- O adsorbed on monolayer Pd on Pt(111) under -0.8% strain: the mean of r2SCAN and BEEF-vdW O adsorption energy (θ = 1/2 → 1 ML) 0.72 eV, energy change on swapping the surface and subsurface layers under oxygen 0.035 eV per atom